formula, symmetry, case, method, remark, result
PdZrAs2, "P4/nmm, #129", "(100)-oriented surface, 13.5 Å slab", MS-PBEl, -, DOS near EF (about ±0.2 eV) 0.569 states/eV per atom
Ru6Al5P, Immm, "(001) surface, 6.3 Å film", HSE12s, doubtful: it includes the strain energy of another functional's geometry, surface energy γ 2.57 J/m2
Al5AsTe4, "Immm, #71", -, DFT (PBEsol), -, mass density 5.227 g/cm³; avg. NN distance rNN 2.777 Å; a 3.975 Å; unit-cell edge length b 5.675 Å; lattice constant c 20.28 Å; avg. distance from Te to its 6 NNs 2.880 Å
GaPO2S2, P1, "As substituting for P, 1 in 6", HSE06 hybrid DFT, -, a 5.177 Å; unit-cell edge length b 5.423 Å; lattice constant c 5.475 Å; average distance from the dopant site to its 2 nearest neighbors 1.694 Å; ΔV_atom/V_atom 1.101 %
KO3Br, "R3m, #160", "(11-20)-oriented surface, 11.9 Å slab", HSE06@PBE, -, calculated band gap Eg 5.48 eV
PtTe2, P63mc, "sheet, 1 layer", HSE06+D3(BJ), -, electron affinity χ 3.94 eV
Ir2ZnGa, P4/mmm, "(110) surface, 10.6 Å film", TM, doubtful: it includes the strain energy of another functional's geometry, surface energy γ 2.35 J/m2
CaIrO3-type MgGeO3, -, "point defect Pt_{Ge}, sublattice concentration 1/6", r2SCAN+rVV10, -, ΔE_sub 3.55 eV